Simulation summary

At the DFT-r2SCAN level, VWP2 (P-3m1) shows a g(EF) of 0.47 per eV per atom.

According to DFT-r2SCAN, BaCu3Zn9 (No. 12) has a g(EF) of 0.39 per eV per atom.